First-principles data

Task: estimate the PBEsol result for ordered Sn0.5Si0.5O2 [P2].
Answer: CBM effective mass 0.46 m0